- N on O's site near the interface of SiO2 on Si(001), distance to interface 2 = 5.5 Å, in a-SiO₂, Si coordination number 2: TASK (remark: one site in one model; one charge is only metastable; the same calculation in HSE06 missed its lab check) transition level above valence band of Si (0/-1) -0.41 eV
- Pt_Si near the Si₄O₅N₂/Si(001) interface, depth in Si = 3.4 Å, relative to interface 1: HISS (remark: one site in one model; one charge is only metastable) transition level above valence band of Si (+2/+1) -0.25 eV, transition level above valence band of Si (-1/-2) 1.54 eV
- O vacancy near the interface of HfO2/SiO2 on Si(001) (model 2), second SiO₂/HfO₂ interface (3), 2.8 Å into the amorphous SiO₂, at a site bonded to 2 Si: TASK (remark: one site in one model; one charge is only metastable; the carrier is trapped on other atoms nearby; its rebonding leaves an atom further out short of a bond; the defect moves or rebonds away from this site; not converged with the cell's size; the same calculation in HSE06 missed its lab check) transition level above valence band of Si (+1/0) -2.59 eV
- interstitial O near the Si(001)/HfO₂ interface, 0.9 Å from interface 2 into the Si, lower (001) Si face in contact with HfO₂, 2×Si bonds for Q = 0, 2×Si bonds for Q = -2: DFT-HSE06 (remark: one site in one model; one charge is only metastable; the defect moves or rebonds away from this site; this method missed its lab check) transition level above valence band of Si (0/-2) 1.53 eV, transition level below conduction band of Si (0/-2) -0.41 eV, transition level above valence band of amorphous HfO2 (0/-2) 4.39 eV, transition level below conduction band of amorphous HfO2 (0/-2) 1.16 eV